Simulation summary

According to r2SCAN+rVV10 on r2SCAN geometries, one impact of a neutral 25 eV Cl atom on Si(100)-(2×1) with F-saturated dimers (1 F on each dimer Si) (incident along the surface normal, on a trajectory passing 1.31 Å from the Si atom 2.5 Å below the top and 0.63 Å from the Si atom 3.9 Å below the top, substrate at 0 K) (remark: not checked against measurements; not converged with the k-mesh; one trajectory, not a mean) has a post-impact energy change, relaxed slab holding the Cl plus departed species at rest, referenced to the pristine slab plus free projectile of 2.90 eV.

At the r2SCAN meta-GGA level, one impact of a neutral 25 eV Ar atom on α-quartz SiO₂(0001) with 9.7 geminal silanols per nm² after 6.3 OH per nm² were exchanged for Cl (0° incidence, aim 0.1 Å from the highest Si atom, line of flight 1.97 Å from Cl at +2.7 Å and 1.32 Å from H at +1.7 Å relative to the top, T_slab = 0 K) (remark: not checked against measurements; one trajectory, not a mean; too near zero to tell its sign) shows a reaction energy for initial slab + free projectile → relaxed slab + outgoing species at rest of 0.23 eV.

According to r2SCAN+rVV10 on r2SCAN geometries, one impact of a neutral 25 eV Ar atom on hydroxylated monoclinic HfO2(001), with 7.6 bridging OH per nm², after adding 7.6 HF per nm² (normal incidence, impact parameter 1.80 Å to H (0.1 Å above the top) and 0.96 Å to F (0.9 Å below the top), slab at 0 K) (remark: not checked against measurements; a longer run might end differently; one trajectory, not a mean) has a reaction energy for initial slab + free projectile → relaxed slab + outgoing species at rest of 4.35 eV.